Computed values

ScAuSi (P-6m2) | PBEsol | phonon-limited resistivity at 300 K along the best direction 39.45 μΩ cm | ratio of the highest to the lowest resistivity by direction 3.05 | resistivity at 300 K of a square wire 8 nm wide 160.0 μΩ cm
La2LuSn (P4/mmm, #123) | PBEsol | phonon-limited resistivity at 300 K along the best direction 63.50 μΩ cm | ratio of the highest to the lowest resistivity by direction 1.13 | phonon-limited resistivity at 77 K by Ziman's formula 15.17 μΩ cm | rise of the phonon-limited resistivity with temperature at 300 K 0.341 % per K | Drude lifetime of the electrons at 300 K 5.4 fs | plasma energy in PBEsol 3.61 eV
PbNbS2 (P-6m2) | r²SCAN | phonon-limited resistivity at 300 K along the best direction 16.48 μΩ cm | ratio of the highest to the lowest resistivity by direction 3.15 | phonon-limited resistivity at 77 K by Ziman's formula in r2SCAN 3.78 μΩ cm | rise of the phonon-limited resistivity with temperature at 300 K in r2SCAN 0.37 % per K | Drude lifetime of the electrons at 300 K in r2SCAN 12.9 fs | plasma energy in r2SCAN 4.22 eV
Ti2NH2 (P-3m1, #164) | r²SCAN | phonon-limited resistivity at 300 K along the best direction 12.97 μΩ cm | ratio of the highest to the lowest resistivity by direction 1.14 | phonon-limited resistivity at 77 K by Ziman's formula in r2SCAN 0.76 μΩ cm | rise of the phonon-limited resistivity with temperature at 300 K in r2SCAN 0.471 % per K | Drude lifetime of the electrons at 300 K in r2SCAN 10.8 fs | plasma energy in r2SCAN 5.79 eV
Sr2CuZnSi2 (P-6m2, #187) | PBEsol | phonon-limited resistivity at 300 K along the best direction 12.51 μΩ cm | ratio of the highest to the lowest resistivity by direction 283.23 | phonon-limited resistivity at 77 K by Ziman's formula 2.42 μΩ cm | rise of the phonon-limited resistivity with temperature at 300 K 0.38 % per K | Drude lifetime of the electrons at 300 K 20.2 fs | plasma energy in PBEsol 3.60 eV
CaTh3As4 (Pm-3m, #221) | PBEsol | phonon-limited resistivity at 300 K along the best direction 17.67 μΩ cm | ratio of the highest to the lowest resistivity by direction 1.00 | phonon-limited resistivity at 77 K by Ziman's formula 3.06 μΩ cm | rise of the phonon-limited resistivity with temperature at 300 K 0.35 % per K | Drude lifetime of the electrons at 300 K 17.4 fs | plasma energy in PBEsol 3.99 eV
LaPtSb (P63mc, #186) | r²SCAN | phonon-limited resistivity at 300 K along the best direction 55.37 μΩ cm | ratio of the highest to the lowest resistivity by direction 3.26 | phonon-limited resistivity at 77 K by Ziman's formula in r2SCAN 15.04 μΩ cm | rise of the phonon-limited resistivity with temperature at 300 K in r2SCAN 0.344 % per K | Drude lifetime of the electrons at 300 K in r2SCAN 21.8 fs | plasma energy in r2SCAN 1.76 eV
BaPtAs (P63/mmc, #194) | PBEsol | phonon-limited resistivity at 300 K along the best direction 49.18 μΩ cm | ratio of the highest to the lowest resistivity by direction 13.54 | phonon-limited resistivity at 77 K by Ziman's formula 15.69 μΩ cm | rise of the phonon-limited resistivity with temperature at 300 K 0.34 % per K | Drude lifetime of the electrons at 300 K 3.5 fs | plasma energy in PBEsol 4.43 eV
NaLiAu4 (F-43m) | PBEsol | phonon-limited resistivity at 300 K along the best direction 11.23 μΩ cm | ratio of the highest to the lowest resistivity by direction 1.00 | phonon-limited resistivity at 77 K by Ziman's formula 2.46 μΩ cm | rise of the phonon-limited resistivity with temperature at 300 K 0.34 % per K | Drude lifetime of the electrons at 300 K 13.1 fs | plasma energy in PBEsol 5.76 eV
Rh2CoAl (Fm-3m, #225) | PBEsol | phonon-limited resistivity at 300 K along the best direction 6.85 μΩ cm | mean spin polarisation of a current that phonons alone scatter 95 % | size of the mean spin polarisation of a current that phonons alone scatter 95 % | largest spin polarisation along any direction of a current that phonons alone scatter 95 %
ZrSnTe (P4/nmm) | r²SCAN | phonon-limited resistivity at 300 K along the best direction 26.59 μΩ cm | ratio of the highest to the lowest resistivity by direction 8.45 | phonon-limited resistivity at 77 K by Ziman's formula in r2SCAN 6.14 μΩ cm | rise of the phonon-limited resistivity with temperature at 300 K in r2SCAN 0.36 % per K | Drude lifetime of the electrons at 300 K in r2SCAN 27.9 fs | plasma energy in r2SCAN 2.16 eV
Li2CuP (P63/mmc, #194) | r²SCAN | phonon-limited resistivity at 300 K along the best direction 22.37 μΩ cm | ratio of the highest to the lowest resistivity by direction 3.27 | phonon-limited resistivity at 77 K by Ziman's formula in r2SCAN 2.76 μΩ cm | rise of the phonon-limited resistivity with temperature at 300 K in r2SCAN 0.41 % per K | Drude lifetime of the electrons at 300 K in r2SCAN 25.6 fs | plasma energy in r2SCAN 2.56 eV